DFT results

formula, symmetry, system, functional, remark, result
orthorhombic SnGe7, Pmm2, "neutral Sn-on-Ge antisite defect (site 1 of 7), supercell of 32 atoms, under tin-rich conditions", GGA-PBE, -, E_form 0.3 eV
cubic calcium metastannate, -, "Sc dopant on a Ca site, 1 out of 8", SevenNet-l3i5 (machine-learned potential), -, energy of substitution 1.5 eV
orthorhombic Ni2InSb, Pmn2_1, "(100) facet, film thickness 3.8 Å", SevenNet-0 (machine-learned potential), -, surface formation energy 0.8 J/m²
trigonal WMoSe3Te, P3m1, "As dopant on a Te site, 1 out of 4", LAK, doubtful: it includes the strain energy of another functional's geometry, energy of substitution 0.4 eV
orthorhombic TiTa2NbO8, Imm2, "(010) facet, film thickness 6.9 Å", GGA-PBEsol, -, surface formation energy 0.9 J/m²
rhombohedral chromium sesquiselenide (Cr2Se3), R-3, "neutral O interstitial, supercell of 30 atoms, under selenium-rich conditions", r²SCAN, doubtful: it includes the strain energy of another functional's geometry, E_form 0.1 eV
HfZr3Se8, P-3m1, "sheet, 3 layers", PBE+D3(BJ), -, average nearest-neighbor distance 2.678 angstrom; thickness between the outermost atoms 15.28 angstrom; average spacing between neighboring layers 6.049 angstrom
Mg3ZnS2Se2, Fmm2, -, LAK, doubtful: it includes the strain energy of another functional's geometry, formation energy -1.4 eV/atom
MoVS2Te2, P3m1, "neutral Te-on-Mo antisite, 24-atom cell", LDA, -, electronic density of states near the Fermi level (within about 0.4 eV) 0.512 states/eV per atom; degree of spin polarisation around EF -14.65 %; net spin magnetization integrated over the cell 2.685 μB; maximum local spin moment 0.738 μB
trigonal In2Ga2SSe3, P3m1, "As dopant on a S site, 1 out of 4", LDA, doubtful: it includes the strain energy of another functional's geometry, energy of substitution 1.3 eV
trigonal InGa2As3, P3m1, "neutral As vacancy (next to 1 Ga and 3 In), 24 atoms per supercell", GGA-PBEsol, "doubtful: the moment doesn't fit the electron count, so bands are partly filled on this k-mesh", computed HOMO-LUMO gap 0.000 eV
rhombohedral MgInAlO4, R3m, "neutral Al-on-In antisite defect, 28-atom cell, μi = μi(pure element)", revPBE+D3, doubtful: it includes the strain energy of another functional's geometry, E_form -3.1 eV